Computed values

Crystal & Symmetry & System & Theory & Remark & Result \\
\hline
Ca11Al14O32 & C2 & (100) surface & DFT (r2SCAN) & perhaps lowered by a distortion & surface formation energy 1.7 J/m^2 \\
AgTaF8 & #63 & - & r2SCAN+rVV10 & - & average volume per atom 13 Å³/atom \\
Cs13LiMgGe16 & P21/c & - & DFT (r2SCAN) & - & bulk modulus B 14 GPa \\
Ag2HgSnTe4 & #31 & - & r2SCAN+rVV10 & - & bulk modulus B 43 GPa \\
DyAu2Al2 & P4/nmm & - & DFT (r2SCAN) & - & average volume per atom 19 Å³/atom \\
NaGdGe30Te24Se8 & R3m & - & r2SCAN+rVV10 & - & E_form -0.1 eV atom⁻¹ \\
Rb2Ba3Si4Te4O24 & #148 & - & r2SCAN+rVV10 & - & shear modulus 54 GPa; Young's modulus of elasticity 139 GPa \\
TlTaF6 & R-3 & - & DFT (r2SCAN) & - & net spin moment 0.0 μ_B/atom \\
Zn2PdO4 & #65 & - & hybrid DFT (HSE06) & - & calculated direct band gap 3.42 eV; calculated band gap with SOC 2.87 eV; crystal density 6.39 g/cm^3; decomposition energy (negative if stable) 79 meV/atom \\
wolframite-type ScTaO4 & P2/c & - & hybrid DFT (HSE06) & - & calculated energy band gap 5.8 eV \\
SrSnNb4O12 & #2 & - & hybrid DFT (HSE06) & - & calculated direct band gap 2.95 eV; calculated band gap with SOC 2.90 eV \\
Ta35WN18 & #8 & - & DFT (r2SCAN) & - & calculated energy band gap 0.0 eV \\